Calculated properties

- gaseous CoI3: ωB97M-V//PBE0-D3(BJ) (remark: spin-contaminated; a ground state's spin is unsure; the program warned about an electronic state) energy of the quintet relative to the triplet 20.9 kJ/mol
- second intermediate in the aqueous cleavage of the Si-C bond of SiF3-CH3 (a cluster model of a low-k organosilicate) by acid hydrolysis with H3O⁺, 3 further explicit waters, etchant at 1 mol/L, associative path; at this point: adduct: ωB97M-V/SMD//B3LYP-D4 Wiberg bond index (WBI) for the Si-C bond to the departing group 0.77, intrinsic atomic orbital partial charge on the central silicon atom 1.87 e, leaving C atom charge (IAO) -0.92 e